DFT results

TiSi2 (P6222), C40 structure, in tension along [2-1-10], other stresses relaxed / r2SCAN / true stress in tension at 1% strain 3.15 GPa / true stress in tension at 2.5% strain 7.47 GPa / true stress in tension at 5% strain 13.7 GPa / true stress in tension at 7.5% strain 18.5 GPa / true stress in tension at 10% strain 22.1 GPa / true stress in tension at 12.5% strain 24.3 GPa
palladium monosilicide (#62), MnP-type structure, axes b < a < c, in tension along [010], other stresses relaxed / PBEsol / true stress in tension at 1% strain 0.72 GPa / true stress in tension at 2.5% strain 1.98 GPa / true stress in tension at 5% strain 4.34 GPa / true stress in tension at 7.5% strain 6.48 GPa / true stress in tension at 10% strain 8.61 GPa / true stress in tension at 12.5% strain 10.9 GPa
barium titanate (#99), tetragonal perovskite structure, in tension along [101], other stresses relaxed / RPBE (remark: in r2SCAN the structure is unstable, or nearly so, even before it's strained; the structure may change to another form before the highest stress; past the peak, where the crystal may have given way) / true stress in tension at 5.6% strain 1.96 GPa
zirconium trialuminide (#139), D023 structure, in tension along [001], other stresses relaxed / RPBE / true stress in tension at 1% strain 1.79 GPa / true stress in tension at 2.5% strain 4.29 GPa / true stress in tension at 5% strain 8.17 GPa / true stress in tension at 7.5% strain 11.6 GPa / true stress in tension at 10% strain 14.5 GPa / true stress in tension at 12.5% strain 16.7 GPa
zirconium nitride (#225), under a constant hydrostatic pressure of 4 GPa, in tension along [111], other stresses relaxed, stress and strain counted from the hydrostatic state / r2SCAN / true stress in tension at 1% strain 3.35 GPa / true stress in tension at 2.5% strain 8.41 GPa / true stress in tension at 5% strain 16.7 GPa / true stress in tension at 7.5% strain 25.0 GPa / true stress in tension at 10% strain 33.4 GPa / true stress in tension at 12.5% strain 41.4 GPa